First-principles data

LAK on r²SCAN geometries run on a-InGaZnO₄ (cooling rate 3 K/ps), O atom (neighbours Ga at 1.84 Å (which has 4 O), In at 2.04 Å (4 O), Zn at 2.05 Å (4 O); 2.81 Å from the defect) at an O vacancy (charge +1; the missing O was bonded to 3 In; nearest metals In at 2.1 Å, In at 2.2 Å, In at 2.3 Å, Zn at 2.9 Å and Ga at 3.4 Å) (remark: a learned potential made the glass; this form is never the stable one in HSE06) finished: spin-up minus spin-down s-electron count in the atomic PAW sphere = 0.006 electrons, p contribution to the atom's net spin in its projector augmented-wave (PAW) sphere = 0.049 electrons